{"compound": "non-crystalline In–Ga–Zn oxide with [In]:[Ga]:[Zn] = 2:1:1", "system": "Ga atom (bonded to 4 O; 3.25 Å from the defect) at an O vacancy holding one H (charge -1; as H on metal; the missing O was bonded to 1 Ga and 2 Zn; nearest metals Zn at 1.6 Å, Ga at 1.6 Å, Zn at 2.2 Å, Zn at 2.6 Å and In at 3.3 Å)", "method": "HSE06 on r2SCAN geometries", "remark": "such values missed their lab check; a learned potential made the glass; the structure isn't a minimum in HSE06; it may ionize in a larger cell; metals trap two of the electrons, and in HSE06 such forms are almost never as stable as charge +1; the sign means little, as η is near 1", "gallium-71 quadrupolar coupling C_Q [MHz]": 10.3}